Calculated properties

With DFT-PBE, we obtain for Pr substituting for La in rhombohedral La₂NP (space group R3̄m, no. 166) (1 out of 14) a substitution energy E_sub of -0.22 eV. With DFT-PBE, we obtain for In substituting for Ga in GaAl3Sb4 (space group R3m) (1 in 4) a substitution energy E_sub of 0.17 eV.